elementary step Mo(CH₃)* + * → Mo* + CH₃* on Mo(110) / harmonic transition-state theory on rev-vdW-DF2 (remark: this method missed its lab check on barriers) / log10(k_f/s⁻¹) at 200 °C: 11.8 / log10(k_f/s⁻¹) at 300 °C: 11.9 / log10(k_f/s⁻¹) at 400 °C: 12.0 / log10 of the backward rate constant in site⁻¹ s⁻¹ at 300 °C and unit coverages: 8.2
bare (101̄0) surface of β-Si₃N₄, etch step HCl(g) → Cl (on 1 Si) + H (on 1 N) (HCl splitting its H-Cl bond, starting over Si and N), supercell cross-section 1.32 nm² / rev-vdW-DF2//r²SCAN+rVV10 (remark: not checked against measurements; a barrierless path may exist) / E_a (from the adsorbed state): 0.09 eV / barrier height relative to the separated reactants: -0.54 eV
Cl on O's site in amorphous InGaZnO4, charge +1, as a chloride ion, with Cl bonded to Ga at 2.27 Å, Zn at 2.36 Å / r²SCAN (remark: a learned potential made the glass) / maximum harmonic wavenumber ν̃_max of the defect atoms, host held fixed: 277 1/cm / Bader charge on that Cl atom: -0.61 e
Sb in place of one Rh atom 4.0 Å below the Rh(110) surface / RPBE on rescaled rev-vdW-DF2 geometries (remark: the same calculation in rev-vdW-DF2 missed its lab check on pure metals) / ΔE for host + SbH₃(g) → host with Sb in place of one Rh + 3/2 H₂(g) + Rh(s): -1.45 eV / ΔE_seg (this site minus the equivalent site at 5.2 Å depth): -0.07 eV
zinc blende Ga0.75Sc0.25N with Lu on 8.33% of the cation sites, stress-free, one quasi-random Ga32Sc12Lu4N48 cell / r²SCAN+rVV10 / average volume per cation: 24.87 Å3
hydroxylated wurtzite-structure ZnO(0001) with 5.6 bridging OH per nm², following replacement of 1.8 OH per nm² with Cl, 1.08 nm^2 surface supercell / RPBE//r²SCAN+rVV10 (remark: a rebuilt layer, which a real surface needn't reach; the polar slab has an unscreened field) / vacuum-level shift ΔE_vac from the unmodified surface, with the slab-interior potential as reference: 1.32 eV
clean Ru(0001) surface, reaction Hf(NMe2)4 → C8H23HfN4* + H* (by C-H scission; Hf(NMe2)4 = tetrakis(dimethylamido)hafnium) at a full inhibitor layer of acetylacetone (enol) (bound by Hacac → C5H7O2* + ½ H2; 2.5 per nm²), cell footprint 1.57 nm², gas pressure set to 10 Pa / transition-state theory on r²SCAN+rVV10 (remark: not checked against measurements; assumes that the H is carried off; the inhibitors move aside, over an unknown barrier; with estimated vibrations) / log10 of the net turnover frequency in s⁻¹ at 150 °C, neglecting competing reactions: -6.0 / log10 of the net turnover frequency in s⁻¹ at 250 °C, neglecting competing reactions: -6.1 / log10 of the net turnover frequency in s⁻¹ at 350 °C, neglecting competing reactions: -6.2
corundum (aluminum oxide), hydrogen–oxygen complex (Hᵢ–Oᵢ), charge -1, C1 symmetry, local vibrational mode: the 2nd highest of 5, a bend or wag of H across its bond to O / PBEsol at r²SCAN's lattice / harmonic frequency calculated in the 80-atom host supercell with one k-point: 1269 1/cm
non-crystalline In–Ga–Zn oxide with [In]:[Ga]:[Zn] = 5:1:6, O atom (neighbours Ga at 2.02 Å (which has 4 O), Zn at 2.03 Å (4 O), In at 2.14 Å (5 O), In at 2.15 Å (5 O); 2.39 Å from the defect) at an O vacancy (charge 0; the missing O was bonded to 1 In, 1 Ga and 2 Zn; nearest metals Ga at 1.7 Å, In at 1.8 Å, Zn at 1.9 Å, Zn at 2.8 Å and Zn at 2.9 Å) / LAK with a full core hole on r²SCAN geometries (remark: such values missed their lab check; a learned potential made the glass) / O K-edge absorption onset shift relative to the same atom without the defect: -0.29 eV / centre-of-gravity shift of the O K-edge absorption spectrum with respect to the same atom in the defect-free cell: 0.00 eV
the gas-phase reaction Sn(NMe2)2 → Sn(NMe2) + NMe2 / a collision-limit estimate on PBE0-D3(BJ) (remark: not checked against measurements) / upper limit of log10 k∞ (k∞ in s⁻¹) at 200 °C: -6.7 / upper limit of log10 k∞ (k∞ in s⁻¹) at 300 °C: -2.2 / upper limit of log10 k∞ (k∞ in s⁻¹) at 400 °C: 1.0
Mo adatom on a free-standing h-BN monolayer with a 21.8° 5-7 grain boundary with B-B bonds, adsorption from the upper side, 96 sheet atoms per supercell / HSE06+rVV10 on r²SCAN+rVV10 geometries (remark: the cell has a second, opposite boundary) / E_HOMO vs. vacuum level on the side with the atom: -4.40 eV / LUMO energy relative to the vacuum level on the atom's side: -2.30 eV
gaseous Ru(acac)2, name: bis(acetylacetonato)ruthenium / ωB97X-D3(BJ) / ruthenium–oxygen distance (centre to ligand): 2.012 Å / smallest angle subtended at ruthenium by two bonded oxygen atoms: 88 deg / maximum O-Ru-O angle: 180 deg